With r2SCAN, we obtain for In2Al3Ga3P6Sb2 (space group Cm) a ΔEf of -0.39 eV/atom. Calculations on the (001) surface of ZrTe2 (space group C2/m) (14.5 Å film) with PBEsol yield a WF of 4.49 eV. With PBEsol, we obtain for a (001) slab of AuSnSb (space group P2_13) (thickness t = 6.6 Å) (remark: doubtful: the cells may differ in a second way, such as a distortion that only some of them made, so their differences needn't come from the stated change) a DOS within ~0.2 eV of EF of 0.294 states/eV per atom. Calculations on a (100) slab of TiSiC2 (space group P-4m2) (thickness t = 7.9 Å) with HSE12s yield a calculated band gap of 1.07 eV. Calculations on a neutral B vacancy in Al6BAs7 (space group R3m) (56-atom cell, from the pure elements) with HSE06 (remark: doubtful: it includes the strain energy of another functional's geometry) yield a defect formation enthalpy ΔHf of 0.68 eV. With rev-vdW-DF2, we obtain for VTeI (space group P2_1/m) a volume of 28.4 Å3/atom. With PBEsol+D3(BJ), we obtain for Se36S17I (space group C2) (remark: doubtful: the moment doesn't fit the electron count, so bands are partly filled on this k-mesh) a largest local spin magnetic moment μ_spin of 0.074 Bohr magnetons. Calculations on a substitutional Sb impurity at the P site (site 4 of 5) in In5GaP5As (space group P3m1) (1 out of 20) with PBEsol yield a substitution energy of 0.71 eV. With r2SCAN, we obtain for Be2Hf (space group P6/mmm) a DOS within ~0.4 eV of EF of 0.510 states/eV per atom. With MACE-MPA-0 (machine-learned potential), we obtain for Y2IrGa3 (space group P6_3/mmc) a bulk elastic modulus of 105 GPa. With r2SCAN+D3(BJ)-ATM, we obtain for a (010) slab of ordered In0.5Ga0.5S (space group P2_1/m) (thickness t = 11.0 Å) an E_vac − E_VBM of 4.93 eV. Calculations on ordered Sn0.5Si0.5O2 (space group C222_1) with rSCAN (remark: doubtful: it includes the strain energy of another functional's geometry) yield a ΔEf of -2.19 eV/atom. Calculations on Ce substituting for Sr in SrO2 (space group Cmcm) (1 in 12) with PBEsol (remark: doubtful) yield a cell spin magnetic moment of 2 Bohr magnetons and a largest local spin magnetic moment μ_spin of 0.566 Bohr magnetons. With PET-MAD-S 1.6 (machine-learned potential), we obtain for Au7Cd2Ag (space group Cm) a vt (polycrystal) of 1.154 km/s and an elastic Debye temperature θD of 148.3 K. With r2SCAN, we obtain for Ge6Si3C (space group I-4m2) a DOS within ~0.4 eV of EF of 0.051 states/eV per atom. Calculations on a free-standing 2D crystal of Sr2ZnO2I2 (space group I4/mmm) (2L) with r2SCAN+D4 yield an electron affinity of 3.37 eV. Calculations on a (001) slab of Y5Fe2 (space group C2/c) (thickness t = 10.3 Å) with vdW-DF2 yield a WF of 3.57 eV. Calculations on Cs2PbF2Cl2 (space group I4/mmm) with r2SCAN+SOC yield an electron effective mass of 0.68 m_0. With rev-vdW-DF2, we obtain for a (11-20) slab of Ca2MgIn6 (space group P-3m1) (thickness t = 9.6 Å) (remark: doubtful: it includes the strain energy of another functional's geometry) a surface energy of 0.73 J m-2. With PBEsol+DMFT, we obtain for a neutral vacant Sn site in CrRh6Sn (space group P4/mmm) (32-atom simulation cell) a long-time d-shell moment in the paramagnet (maximum over sites) of 1.533 Bohr magnetons and a largest instantaneous d-shell magnetic moment of 2.602 Bohr magnetons. With PBEsol, we obtain for the (100) surface of ZrMnPt2 (space group I4/mmm) (10.0 Å film) a WF of 4.28 eV. With LDA, we obtain for PuCu2Si2 (space group I4/mmm) (remark: not the ground state) a DOS within ~0.4 eV of EF of 1.457 states/eV per atom, a spin polarisation near the Fermi level of 81.02 % and a largest local spin magnetic moment μ_spin of 4.732 Bohr magnetons. Calculations on CrNi4 (space group I4/m) with mBEEF yield a DOS within ~0.2 eV of EF of 1.176 states/eV per atom. Calculations on a substitutional Mg impurity at the La site in LaCuO3 (space group R-3c) (1 out of 8) with rev-vdW-DF2 (remark: doubtful: it includes the strain energy of another functional's geometry) yield a substitution energy of 5.12 eV.